DFT results

When ordered Sr0.5Ca0.5AuIn2 [Amm2] is calculated with r²SCAN, the field gradient Vzz (Sr) is 5.03 ×10²¹ V/m², the field gradient's asymmetry (Sr) is 0.62, the quadrupole coupling size (Sr) is 37.1 MHz, the highest NQR line (Sr) is 5.98 MHz, the field gradient Vzz (Ca) is 1.87 ×10²¹ V/m² and the field gradient's asymmetry (Ca) is 0.75.

When TiVC2 [P63/mmc] is calculated with r²SCAN, the Curie temperature is 202 K, the mean field temperature is 279 K, the Curie Weiss temperature is 279 K and the magnon bandwidth is 338 meV.